Computed values

Q: What does optPBE-vdW give for EuNiGa6 [P4/mmm]?
A: The formation energy is -0.4 eV/atom.

Q: What does MACE-MPA-0 (machine-learned potential) give for AgGe2Te3 [C2/c, monoclinic]?
A: The formation energy is -0.1 eV/atom.

Q: What does DFT (PBEsol) give for NbGa [Pnma]?
A: The formation energy is -0.4 eV/atom.

Task: estimate the DFT-LDA result for tin monoxide (SnO) [Pmn2_1, orthorhombic] (remark: doubtful: it includes the strain energy of another functional's geometry).
Answer: formation energy -1.4 eV/atom
Measurements on SnO (P4/nmm) find a formation enthalpy of -285.8 kJ/mol (298 K).

Task: estimate the DFT (PBEsol) result for Pb4TiRuO8 [Cmmm, orthorhombic].
Answer: formation energy -1.5 eV/atom

Task: estimate the DFT (PBEsol) result for FeAlO4 [P2_1/c, monoclinic] (remark: not the ground state).
Answer: formation energy -1.9 eV/atom

Q: What does DFT-LDA give for Li3AgI4 [Pc] (remark: doubtful: it includes the strain energy of another functional's geometry)?
A: The formation energy is -1.2 eV/atom.

Task: estimate the HSE06 hybrid DFT result for Ta2CrSi2C5 [P3m1] (remark: doubtful: it includes the strain energy of another functional's geometry).
Answer: formation energy 0.1 eV/atom

Task: estimate the AM05 result for PtTe [P42/m] (remark: doubtful: it includes the strain energy of another functional's geometry).
Answer: formation energy -0.2 eV/atom

Task: estimate the MS0 result for Hg6SSeTe4 [P3m1, trigonal] (remark: doubtful: it includes the strain energy of another functional's geometry).
Answer: formation energy -0.2 eV/atom

Q: What does rVV10 give for CrCo6Sn [P4/mmm, tetragonal] (remark: doubtful)?
A: The formation energy is 0.1 eV/atom.

Q: What does DFT-LDA give for C12H12Br4CuN2 [P-1, triclinic] (remark: doubtful: it includes the strain energy of another functional's geometry)?
A: The formation energy is -0.2 eV/atom.

Task: estimate the HSE06 hybrid DFT result for Ge7C [Pm, monoclinic] (remark: doubtful: it includes the strain energy of another functional's geometry).
Answer: formation energy 0.3 eV/atom

Task: estimate the MACE-MPA-0 (machine-learned potential) result for Pd2AuCuSn4 [P-31m].
Answer: formation energy -0.3 eV/atom

Q: What does DFT-LDA give for NbSnSi6C4Ge4 [Amm2, orthorhombic] (remark: doubtful: it includes the strain energy of another functional's geometry)?
A: The formation energy is 0.3 eV/atom.

Task: estimate the HSE06 hybrid DFT result for Hf6ZrTiP2 [P4/mmm].
Answer: formation energy -0.3 eV/atom

Q: What does DFT-LDA give for Al2In4N3As3 [Amm2] (remark: doubtful: it includes the strain energy of another functional's geometry)?
A: The formation energy is 0.0 eV/atom.

Task: estimate the DFT (PBEsol) result for SrPdS2O [Cmcm].
Answer: formation energy -1.1 eV/atom

Q: What does SevenNet-l3i5 (machine-learned potential) give for Mg2WN3 [C2/c, monoclinic]?
A: The formation energy is -0.8 eV/atom.

Task: estimate the r²SCAN+rVV10 result for ZrTiNi4Te6 [Pm, monoclinic].
Answer: formation energy -0.6 eV/atom

Task: estimate the r2SCAN meta-GGA result for In3Ga5As7Sb [Pm, monoclinic].
Answer: formation energy -0.4 eV/atom

Task: estimate the BLYP result for Li2NbO3 [Immm, orthorhombic] (remark: doubtful: it includes the strain energy of another functional's geometry).
Answer: formation energy -2.5 eV/atom

Q: What does r2SCAN meta-GGA give for WHf4C5 [R3m, rhombohedral]?
A: The formation energy is -0.4 eV/atom.

Q: What does r2SCAN meta-GGA give for ScInBr6 [Fm-3m, cubic]?
A: The formation energy is -1.4 eV/atom.